CCSD(T)//ωB97X-D3(BJ) gives the gas-phase dissociative ionization e⁻ + SnH(OMe) → SnH + OCH3⁺ (rearranged) + 2 e⁻ (remark: not checked against measurements) a 0 K thermochemical threshold energy of 10.48 eV.

r2SCAN+rVV10 predicts that 1H-WS₂ monolayer, free-standing, with one top-side S point vacancy and one Cr atom (remark: this method missed its lab check) has an E_bind at the most favourable binding site, free-atom reference, positive when bound of 2.68 eV, a transition-state energy relative to the isolated atom, for passage through the sheet of 1.90 eV, an energy relative to bulk Cr at its deepest site of 1.07 eV, an energy of the penetration transition state referenced to bulk Cr of 5.65 eV, an energy of the most strongly bound site measured from the adatom state on the pristine sheet of -1.64 eV and an energy of the penetration transition state referenced to the adatom on the pristine sheet of 2.94 eV.